Calculated properties

| formula | space group | system | method | remark | result |
|---|---|---|---|---|---|
| NiSi | Pnma | Ag dissolved, element-rich limits at μi = μi(pure element) or where a vacancy formation energy reaches zero, other compounds neglected | PBEsol on r2SCAN geometries | not checked against measurements | activation energy for interstitial diffusion at equilibrium under Ni-rich conditions, referenced to the most stable site 4.14 eV; activation energy for interstitial diffusion at equilibrium under Si-rich conditions, referenced to the most stable site 3.69 eV |
| CoSi2 | Fm-3m | W dissolved, element-rich limits at μi = μi(pure element) or where a vacancy formation energy reaches zero, other compounds neglected | PBEsol on r2SCAN geometries | not checked against measurements | activation energy for interstitial diffusion at equilibrium under Co-rich conditions, referenced to the most stable site 3.47 eV; activation energy for interstitial diffusion at equilibrium under Si-rich conditions, referenced to the most stable site 3.04 eV |
| MoSi2 | I4/mmm | Ag dissolved, element-rich limits at μi = μi(pure element) or where a vacancy formation energy reaches zero, other compounds neglected | r²SCAN | not checked against measurements; may not be converged with the cell's size; this route is in doubt | activation energy for interstitial diffusion at equilibrium under Mo-rich conditions, referenced to the most stable site 6.92 eV; activation energy for interstitial diffusion at equilibrium under Si-rich conditions, referenced to the most stable site 6.21 eV |